Simulation summary

We ran r2SCAN on vanadium cobalt germanide (VCoGe) in F4̄3m, cubic and found that its elastic constant C44 is 104.0 GPa, its ν (Hill average) is 0.281, its longitudinal sound speed in the polycrystalline material is 6.660 km s⁻¹, its polycrystalline transverse sound velocity is 3.674 km s⁻¹ and its Debye temperature Θ_D from the average sound velocity is 510.3 K.
When niobium gold gallium carbide (Nb₄AuGaC₂) in P6̄m2, hexagonal is calculated with PET-MAD-S 1.6 (machine-learned potential), the volume is 14.7 A^3/atom.